1. tetragonal strontium titanium trioxide (space group I4/mcm), Tc-for-Ti substitution, total magnetic moment 3 μB for q = 0 and 2 μB for q = -1: HISS (remark: depends on the cell's size; may include a distortion of the host itself) ΔQ (0/-1) 1.77 amu^½ Å, peak atomic displacement for the 0/-1 charge-state pair 0.09 angstrom
2. monoclinic hafnium(IV) oxide (space group P2_1/c), native O interstitial next to H at an interstitial site, spin magnetic moments of 1 and 0 μB in charge states +2 and +1, respectively, metastable in charge state +1: hybrid DFT (HSE06) (remark: the pair isn't bound at some charges; one charge is only metastable) ΔQ (+2/+1) 6.28 amu^½ Å, peak atomic displacement for the +2/+1 charge-state pair 0.85 angstrom
3. sapphire (aluminum(III) oxide), Li-for-Al substitution, total magnetic moment 2 μB for q = +2 and 1 μB for q = +1: HISS ΔQ (+2/+1) 1.64 amu^½ Å, peak atomic displacement for the +2/+1 charge-state pair 0.17 angstrom
4. hexagonal lanthanum sesquioxide, F-for-O substitution, 6-fold La-coordinated O site, mean distance 2.73 Å, total magnetic moment 1 μB for q = 0 and 0 μB for q = -1, metastable configuration for q = -1: DD-r²SCAN ΔQ (0/-1) 2.34 amu^½ Å, peak atomic displacement for the 0/-1 charge-state pair 0.08 angstrom
5. zinc-blende cadmium(II) telluride, Cr-for-Cd substitution, total magnetic moment 3 μB for q = +1 and 4 μB for q = 0: hybrid DFT (HSE06) ΔQ (+1/0) 4.48 amu^½ Å, peak atomic displacement for the +1/0 charge-state pair 0.17 angstrom
6. zincite (zinc monoxide), P-for-O substitution, total magnetic moment 1 μB for q = +2 and 0 μB for q = +1: DD-r²SCAN (remark: one charge is never the lowest (negative U)) ΔQ (+2/+1) 5.91 amu^½ Å, peak atomic displacement for the +2/+1 charge-state pair 0.40 angstrom
7. magnesium monoxide (space group Fm-3m), vacant Mg site, total magnetic moment 4 μB for q = +2 and 3 μB for q = +1: DFT (r2SCAN) (remark: the spin is unsure; one charge would lose its carrier to a band; depends on the cell's size) ΔQ (+2/+1) 0.24 amu^½ Å, peak atomic displacement for the +2/+1 charge-state pair 0.02 angstrom
8. C (space group Fd-3m), interstitial C next to interstitial H, net spin 0 μB at charge +1 and 1 μB at charge 0: hybrid DFT (HSE06) ΔQ (+1/0) 0.34 amu^½ Å, peak atomic displacement for the +1/0 charge-state pair 0.03 angstrom
9. beta-trisilicon tetranitride, Si on the N site next to an Al-for-Si substitution, 3-fold Si-coordinated N site, mean distance 1.74 Å, total magnetic moment 1 μB for q = -1 and 0 μB for q = -2: DFT (r2SCAN) (remark: one charge is never the lowest (negative U); the pair isn't bound at some charges) ΔQ (-1/-2) 2.41 amu^½ Å, peak atomic displacement for the -1/-2 charge-state pair 0.32 angstrom
10. c-diindium trioxide, Te-for-O substitution, total magnetic moment 0 μB for q = +4 and 1 μB for q = +3: DFT (r2SCAN) (remark: it has rearranged away from the named sites; one charge is never the lowest (negative U)) ΔQ (+4/+3) 4.06 amu^½ Å, peak atomic displacement for the +4/+3 charge-state pair 0.29 angstrom
11. alpha-quartz SiO2 (space group P3221), P on Si's site next to a vacancy of Si, net spin 0 μB at charge -1 and 1 μB at charge -2: DFT (r2SCAN) (remark: one charge is never the lowest (negative U)) ΔQ (-1/-2) 9.08 amu^½ Å, peak atomic displacement for the -1/-2 charge-state pair 1.04 angstrom
12. monoclinic zirconium(IV) oxide (space group P2_1/c), Cd-for-Zr substitution, total magnetic moment 2 μB for q = +2 and 1 μB for q = +1: hybrid DFT (HSE06) (remark: the same atoms are lower as another defect) ΔQ (+2/+1) 2.79 amu^½ Å, peak atomic displacement for the +2/+1 charge-state pair 0.18 angstrom
13. O vacancy near the interface of SiO2 on a Si0.75Ge0.25(110) layer strained to the Si lattice, at a depth of 4.3 Å in amorphous SiO2 from interface 1, 2-fold coordinated by Si: hybrid DFT (HSE06) (remark: one site in one model; one charge is only metastable; this method missed its lab check; includes rebonding) ΔQ (+2/0) 13.4 amu^½ Å
14. 4H-carborundum, vacant Si site next to an Al-for-Si substitution, first defect on the hexagonal (h) and second on the cubic (k) Si site, net magnetic moment 2 μB when the charge is -1 and 3 μB when it is -2: DD-r²SCAN (remark: the same atoms are lower as another defect; the spin is unsure; may be a broken-symmetry spin state; the pair isn't bound at some charges) ΔQ (-1/-2) 0.65 amu^½ Å, peak atomic displacement for the -1/-2 charge-state pair 0.06 angstrom
15. zinc substituting for aluminum near the interface of amorphous Al2O3 on amorphous InGa3Zn2O8, at a depth of 2.0 Å in amorphous Al2O3 from interface 2, 4-fold coordinated by O: hybrid DFT (HSE06) (remark: one site in one model; a metastable level; involves a charge at which the stack's own anions bond to each other; not converged with the cell's size; this method missed its lab check; includes rebonding) ΔQ (+1/0) 6.9 amu^½ Å
16. Ge on Si's site near the interface of HfO2/SiO2 on Si(001), 0.7 Å into the amorphous SiO2 from interface 2, the first interface of SiO2 with HfO2, at a site bonded to 4 O: hybrid DFT (HSE06) (remark: one site in one model; one charge is only metastable; includes a wider rearrangement of the stack; not converged with the cell's size; this method missed its lab check; includes rebonding) ΔQ (-1/-2) 14.9 amu^½ Å